compound  symmetry  method  result  observed
Tl8Al4Si2Te3S11  P1  r2SCAN+rVV10  mean atomic volume 28 Å3/atom  -
Tl2O  P63/mmc  r2SCAN+rVV10  D_calc 10.47 g/cm3; energy above the lowest-energy combination of other phases 34 meV/atom; E_coh per atom 3.16 eV/atom  Tl2O (R-3m): density 10.45 g/cm³, cohesive energy 2.69 eV per atom (heats of formation)
rhombohedral Sr9Bi3Ir8O36 (strontium bismuth iridium oxide)  R3  HSE06 hybrid DFT  calculated band gap 0.6 eV  -
rhombohedral Ba3As2S6  R3c  r2SCAN meta-GGA  energy of the next band above the CBM at the same k-point, relative to the CBM 0.27 eV; minimum VB1–VB2 splitting over states near the VBM 0.12 eV; smallest principal effective mass of holes 1.29 mₑ; largest principal effective mass of holes 3.54 mₑ; magnitude of the exchange splitting of the valence band edge 0.00 eV; splitting between the top two valence bands at the VBM 0.38 eV  -
orthorhombic MgZnAs2 (magnesium zinc arsenide)  P212121  HSE06 hybrid DFT  calculated minimum direct energy gap 1.37 eV; calculated band-gap energy (incl. SOC) 1.08 eV  -
cubic double perovskite TaAlSr2O6  -  MS2  D_calc 6.78 g/cm3  -
triclinic Fe11TiP8O32  P1  r2SCAN+U  shear elastic modulus 43 GPa; tensile modulus 111 GPa  -
orthorhombic Mg3S2O12Se  Pnma  r2SCAN meta-GGA  D_calc 3.21 g/cm3; energy above the lowest-energy combination of other phases 10 meV/atom; E_coh per atom 4.57 eV/atom  -
cubic Ir-Cu compound IrCu3  I4132  r2SCAN meta-GGA  D_calc 12.94 g/cm3; energy above the lowest-energy combination of other phases 51 meV/atom; E_coh per atom 4.65 eV/atom; density of states at the Fermi energy 0.70 per eV per atom  -
tetragonal Sr2MgSi2 (strontium magnesium silicide)  P4/mbm  r2SCAN meta-GGA  shear elastic modulus 30 GPa; tensile modulus 72 GPa  -
monoclinic HfTe3 (hafnium telluride)  P21/m  r2SCAN+D4  mean atomic volume 30 Å3/atom  -
triclinic H6O13N4  P-1  GLLB-SC  calculated GLLB-SC band gap 5.36 eV  -
tetragonal In3CuP2S2 (001) surface  P-4m2  r2SCAN meta-GGA  surface energy 0.3 J m⁻²  -
cubic Zr-Mn-Ni compound ZrMnNi4  F-43m  r2SCAN meta-GGA  K0 182 GPa  -
orthorhombic Mn2O5As  Pnnm  r2SCAN+U  K0 84 GPa  -
hexagonal Zr5Si4 (zirconium silicide)  P63/mcm  r2SCAN meta-GGA  D_calc 5.71 g/cm3; energy above the lowest-energy combination of other phases 94 meV/atom; E_coh per atom 6.09 eV/atom; density of states at the Fermi energy 0.42 per eV per atom  Zr5Si4 (P41212): density 5.682 g/cm³ (X-ray)